DFT-r2SCAN run on SrAuCd in Pnma, (112) slab finished: work function = 3.1 eV
DFT-r2SCAN run on La2Cu9In3 in Pnnm finished: incompressibility = 99 GPa
DFT-r2SCAN run on Lu2O3 in Pnma finished: crystal density = 10.08 g cm⁻³, formation energy ΔEcp relative to the most competing phases = 108 meV/atom, atomisation energy per atom = 7.19 eV per atom [experiment: Lu2O3 (Ia-3): density 9.42 g/cm³ (theoretical density)]
DFT-r2SCAN run on SrAl2Ge2 in P-3m1 finished: crystal density = 4.13 g cm⁻³, formation energy ΔEcp relative to the most competing phases = -122 meV/atom, atomisation energy per atom = 3.84 eV per atom, electronic density of states at the Fermi level N(EF) = 0.05 per eV per atom
DFT-HSE06 run on HgGa4As4S in R3m finished: E_form = -0.4 eV per atom
r2SCAN0 run on Ba11Sr4PdO16 in I4/mmm finished: largest atom-resolved magnetic moment = 1.35 μ_B, volume magnetization μ0M = 0.00 T
r2SCAN+U run on PrCrF6 in Fm-3m (remark: 4f moments left out) finished: magnetic moment = 0.0 μ_B/atom
rev-vdW-DF2 run on BiOS in I4/mmm finished: mean atomic volume = 19 Å3/atom
DFT-r2SCAN run on Nb3Ga2 in P4/mbm, dilute Zn solute finished: Nb-site substitutional solution enthalpy of Zn = 0.65 eV, solution energy of Zn on the Nb site at saturation = 0.85 eV, misfit volume of substitutional zinc on the niobium sublattice = -1.7 Å3, Eb(Zn_Nb–vacancy) = 0.66 eV
DFT-r2SCAN run on Zn7Pd(O2)8 in R-3 finished: magnetic moment = 0.0 μ_B/atom
DFT-r2SCAN run on Th4Ru7Ge6 in Im-3m finished: mean atomic volume = 18 Å3/atom
DFT-r2SCAN run on CuBeGaSe3 in Cm, (010) slab finished: *H2O adsorption energy ΔE from r2SCAN = -1.19 eV